Simulation summary

Q: What does r²SCAN linear response give for BaOs2O6 [P-31m] (transition: Néel)?
A: The molecular-field Néel point from a linear-response calculation is 1011 K and the Weiss constant θ from linear-response Jij is -1079 K.

Task: estimate the r²SCAN+U linear response result for AgNi4O5 [C2/m] (transition: Néel).
Answer: molecular-field Néel point from a linear-response calculation 426 K and spin-wave velocity vsw from linear-response theory 47.5 km s⁻¹